{"formula": "Cu₂CrS₄", "sg": "P4̄2m, No. 111", "case": "(001)-plane biaxial strain: +2%, cell clamped out of plane", "xc": "SCAN0", "calculated band gap [eV]": 2.1}
{"formula": "Ba₂NF", "sg": "R3̄m, No. 166", "case": "under an applied pressure of 6 GPa", "xc": "GW (G0W0@PBE)", "calculated band gap [eV]": 1.6}